With RPBE, we obtain for S occupying Si sites at the (101) twin plane in C54 TiSi2 (1.24 solute atoms nm⁻², cell setting with a shortest and c longest) (remark: not checked against measurements; the solute's site lies off the boundary plane) a ΔE_seg, most stable site, referenced to the like site in bulk TiSi2 (negative for binding) of 0.12 eV.